Within rev-vdW-DF2, cyclic C(CHCH$_{2}$)CHCHCHCH adsorbed on the Ru(0001) surface is found to have an adsorbate net charge from Bader charge analysis of -0.58 e, a work function shift on adsorption at 1 adsorbate per 1.02 nm² of -1.05 eV and a highest harmonic wavenumber of the adsorbate of 3104 cm-1. Within rev-vdW-DF2, SiHI on Mo(321) (remark: some starts fell apart, so it may be short-lived) is found to have an adsorbate net charge from Bader charge analysis of -0.53 e, a work function shift on adsorption at 1 adsorbate per 1.11 nm² of 0.33 eV and a highest harmonic wavenumber of the adsorbate of 1430 cm-1. TaCl$_{5}$ on an amorphous SiO$_{2}$ surface with an Si-CH$_{3}$ density of 4.1 nm⁻² (not dissociated, surface concentration 0.69E14 cm-2) was studied in r2SCAN+rVV10 (remark: one small patch, and a learned potential made the glass), where its Q$_{Bader}$(adsorbate), net equals -0.03 e and its ΔE$_{vac}$ on adsorption equals 0.53 eV. Within rev-vdW-DF2, Si$_{2}$H$_{6}$ adsorbed on F-precovered Ir(111) with 11.6 F atoms per nm² (1.03 nm² surface supercell) (remark: a pose with a barely broken bond is lower; an adsorbate has partly split; an adsorbed state may be short-lived; it may split as it lands) is found to have an adsorbate net charge from Bader charge analysis of 1.77 e, a work-function difference between the surface with and without the adsorbate of -1.07 eV and a highest harmonic wavenumber of the adsorbate of 2205 cm-1.